{"compound": "Si(110) covered with hydrogen except at the reacting site", "system": "band of the rock of CH3 bonded to Si (mixed with the wag of SiH2 bonded to C and Si; Si-C stretch of CH3 bonded to Si; the lower in wavenumber of 2 such; one mode per cell) at the reacting site before the step SiH2CH3* → SiH* + CH4(g) (at two bonded surface atoms (Si-SiH2CH3 and Si-H)), 1.3 nm² cell", "method": "DFT (PBEsol)", "harmonic wavenumber [cm-1]": 639}
{"compound": "low-cristobalite SiO2(101) (single-silanol coverage: 4.9 nm⁻²)", "system": "gain peak (mostly the skeletal bend at C bonded to three C and N) in the infrared difference spectrum (after less before, reacting groups only, field normal to the surface, 20 cm-1 line width) of the step O-H* + Mo(NtBu)2(NMe2)2 → O-Mo(NtBu)2(NMe2)* + HNMe2, 1.6 nm² cell", "method": "r²SCAN+rVV10", "remark": "such values missed their lab check in r2SCAN+rVV10; the product may have lower forms", "harmonic wavenumber [cm-1]": 1230}
{"compound": "β-Si3N4", "system": "Hf–Mg complex (Hf_Si–Mg_Si), charge -2, C1 but nearly Cs symmetry, local vibrational mode: the highest of 4, mostly of atoms other than the defect's Mg", "method": "DFT (r2SCAN)", "harmonic wavenumber [cm-1]": 1221}
{"compound": "hydroxylated α-Al2O3(0001), with 15.3 bridging OH per nm²", "system": "band of the C-C stretch of CH3 bonded to C (one mode per cell) at the reacting site after the step O-H* + Hf(MeCp)2Me(OMe) → O-Hf(MeCp)2(OMe)* + CH4, 1.4 nm² cell", "method": "DFT (PBEsol)", "remark": "such values missed their lab check in r2SCAN+rVV10; the product may have lower forms", "harmonic wavenumber [cm-1]": 630}
{"compound": "4H-SiC", "system": "Ti–N complex (Ti_Si–N_i), 4H polytype, charge -1, Cs symmetry, local vibrational mode: the 2nd highest of 4, an asymmetric Si-N-Ti stretch", "method": "HSE06 at r²SCAN's lattice", "harmonic wavenumber [cm-1]": 1035}
{"compound": "hydroxylated monoclinic HfO2(001) (bridging OH density 7.6 nm⁻²)", "system": "band of the bend of OH bonded to two Hf (the 3rd highest in wavenumber of 3 such; 2 modes per cell) at the reacting site after the step O-H* + SiMe3(NMe2) → O-SiMe3* + HNMe2, 1.1 nm² cell", "method": "DFT (PBEsol)", "remark": "such values missed their lab check in r2SCAN+rVV10; the product may have lower forms", "harmonic wavenumber (intensity-weighted mean) [cm-1]": 779}